Simulation summary

formula & functional & remark & formation energy [eV] \\
\hline
threefold vacancy beside Sc in HfO2 at Δμ(O) = −2.8 eV & VASP (HSE06 single points, Freysoldt) & Fermi level 2 eV below the conduction edge & 2.46 \\